crystal & space group & theory & energy of mixing from Na2HgGeS4 and Cu2HgGeS4 in the I-42m structure [meV/atom] \\
\hline
NaCuHgGeS4 & C2 & r2SCAN & 16.71 \\